A15 Nb<sub>3</sub>Pt in Pm-3n
functional: PET-OMAD-S (machine-learned potential)
bulk modulus K: 198 GPa

ZrNbF<sub>6</sub> in Fm-3m
functional: PBEsol
bulk modulus K: 102 GPa

Hf<sub>2</sub>Cl<sub>4</sub>I<sub>3</sub>Br in P1
functional: PET-OMat-S+D3(BJ) (machine-learned potential)
bulk modulus K: 10 GPa

Mg<sub>3</sub>GaO in Pm-3m
functional: HSE06
bulk modulus K: 76 GPa

Sr2AuN in R3m
functional: PET-MAD-S 1.6 (machine-learned potential)
bulk modulus K: 52 GPa

VCo<sub>3</sub>Ga<sub>2</sub> in P4/mmm
functional: PBEsol
bulk modulus K: 216 GPa

NbAuAl in I4mm
functional: MACE-MPA-0 (machine-learned potential)
bulk modulus K: 172 GPa

Co<sub>2</sub>GaAl in Fm-3m
functional: PET-OMAD-S (machine-learned potential)
bulk modulus K: 182 GPa

TiIn<sub>3</sub> in I4/mmm
functional: MACE-MPA-0 (machine-learned potential)
bulk modulus K: 75 GPa

Ti<sub>6</sub>In<sub>2</sub>ON in Fm-3m
functional: MACE-MPA-0 (machine-learned potential)
bulk modulus K: 129 GPa

La2Ni3Ga in P-6m2
functional: PBEsol
bulk modulus K: 89 GPa

La2Ti4Pd3Rh in Amm2
functional: PET-MAD-S 1.6 (machine-learned potential)
remark: doubtful: it relaxed to a cell whose proportions differ from the given one's by over 8%
bulk modulus K: 93 GPa

Zr<sub>2</sub>Pt<sub>3</sub>Al in R-3m
functional: MACE-MPA-0 (machine-learned potential)
bulk modulus K: 179 GPa

In<sub>5</sub>P<sub>4</sub>Sb in I-4m2
functional: PBEsol
bulk modulus K: 60 GPa

ScGa<sub>2</sub>Al<sub>2</sub>N<sub>5</sub> in R3m
functional: SevenNet-l3i5 (machine-learned potential)
bulk modulus K: 173 GPa

BaMgSi<sub>3</sub> in I-4m2
functional: HISS
bulk modulus K: 53 GPa

ZrMo<sub>2</sub>S<sub>8</sub> in C2/m
functional: rVV10
bulk modulus K: 32 GPa

Cd6S5Te in P3m1
functional: PET-OMat-S (machine-learned potential)
bulk modulus K: 49 GPa

HfVAl<sub>6</sub> in P4/mmm
functional: HSE06
bulk modulus K: 121 GPa

Zn<sub>3</sub>CdSb<sub>4</sub>P<sub>4</sub> in P1
functional: PBEsol
bulk modulus K: 46 GPa

FePt<sub>2</sub>Cd in P4/mmm
functional: PBEsol
bulk modulus K: 192 GPa

HfZr<sub>3</sub>N<sub>4</sub> in Pm-3m
functional: PET-OMat-S (machine-learned potential)
bulk modulus K: 243 GPa

Al<sub>4</sub>PAs<sub>2</sub>Sb in P-4m2
functional: PET-OMAD-S (machine-learned potential)
bulk modulus K: 65 GPa

TaRe<sub>2</sub>S<sub>5</sub>Se in P3m1
functional: rVV10
bulk modulus K: 50 GPa